According to GGA-PBEsol, RePd6Au2 (C2/m) (-0.5% biaxial strain in the (010) plane) has an average volume per atom of 14.9 Å3/atom.
At the GGA-PBEsol level, trigonal ZnPb$_5$Se$_5$Te (P3, trigonal) shows an average volume per atom of 33.8 Å3/atom.